Simulation summary

According to DFT-r2SCAN, F_O in a-InGaZnO$_4$ (charge +1, as a fluoride ion, with F bonded to Ga at 1.86 Å, In at 2.31 Å, Zn at 2.41 Å) (remark: a learned potential made the glass) has a harmonic frequency of the defect's highest localized mode with the host clamped of 468 1/cm and a Bader effective charge of that F of -0.79 e.